- C8H14ClGaN6S2 (P-1), H vacancy, site 2i at 0.22 0.23 0.76: r2SCAN+rVV10 with HSE06 band edges number of singly occupied orbitals in the +1 charge state 0.00, number of singly occupied orbitals in the 0 charge state 1, number of singly occupied orbitals in the -1 charge state 0.00
- Cu2ZnSiS4 (Pmn2_1), silicon on the zinc site: r2SCAN with HSE06 band edges zero-phonon transition energy for electron capture by the q = +1 defect 1.57 eV, lattice relaxation energy for electron capture by the +1 charge state 0.51 eV, mean phonon energy ħω for electron capture at q = +1 35 meV, lower bound on the Huang–Rhys factor S for electron capture in charge state +1 14.7, classical ΔE_b for nonradiative electron capture at charge +1 0.55 eV, emission peak energy for radiative electron capture in charge state +1 1.06 eV
- BeCdGe2P4 (I-4), carbon-on-phosphorus substitution: DD-RSH-CAM acceptor level (−/0) above E_v 0.04 eV, acceptor level (−/0) below E_c 1.71 eV
- Sr3GeO5 (P4/ncc), native strontium interstitial: HSE06 (remark: further charges may be stable) transition level (0/2+) above E_v 3.21 eV, transition level (0/2+) below E_c 1.42 eV